| compound | case | theory | remark | O K-edge onset energy relative to that of the same atom in the defect-free cell [eV] | E_centroid(with defect) − E_centroid(without defect) for the same atom's O K-edge absorption [eV] |
|---|---|---|---|---|---|
| amorphous InGaZnO4 | O atom (neighbours Ga at 1.83 Å (which has 4 O), Zn at 1.95 Å (4 O), In at 2.06 Å (5 O); 2.53 Å from the defect) at an O vacancy (charge 0; the missing O was bonded to 1 In and 2 Zn; nearest metals Zn at 1.9 Å, In at 1.9 Å, Zn at 2.3 Å, Ga at 2.8 Å and Ga at 3.0 Å) | LAK with a full core hole on r2SCAN geometries | such values missed their lab check; a learned potential made the glass | -0.19 | -0.12 |
| amorphous indium gallium zinc oxide with an atomic ratio of In:Ga:Zn = 5:1:3 | O atom (neighbours Ga at 1.81 Å (which has 4 O), Zn at 1.92 Å (4 O), In at 2.11 Å (5 O); 2.8 Å from the defect) at an O vacancy (charge 0; the missing O was bonded to 2 In, 1 Ga and 1 Zn; nearest metals Ga at 1.8 Å, In at 2.1 Å, In at 2.1 Å, Zn at 2.5 Å and Ga at 3.5 Å) | r2SCAN with a full core hole | such values missed their lab check; a learned potential made the glass | -0.68 | 0.08 |